First-principles data

Calculations on MgInAlSe4 (I-4) (+1.5% biaxial strain in the (110) plane) with r²SCAN (remark: without LO-TO splitting) yield an ω_max(Γ) of 360 cm-1. With HISS, we obtain for monoclinic ZnCdAl4O8 (C2/m, no. 12) a bulk modulus of 220 GPa. Calculations on orthorhombic ordered Ta0.75Nb0.25N (Pmm2, no. 25) with GGA-PBEsol yield a near-Fermi-level density of states (DOS, window half-width ≈ 0.2 eV) of 0.049 states/eV per atom, a GH of 250.6 GPa, a VRH-averaged elastic modulus E of 609.4 GPa, a VRH Poisson's ratio of 0.216, a polycrystalline longitudinal elastic wave velocity vl of 7.157 km/s and a vt (polycrystal) of 4.309 km/s. Calculations on rock-salt barium sulfide with PET-OMAD-S+D3(BJ) (machine-learned potential) yield an isotropic average of the lattice thermal conductivity tensor at room temperature of 6.730 W/m-K and an average κL at room temperature (isotopically pure) of 6.768 W/m-K.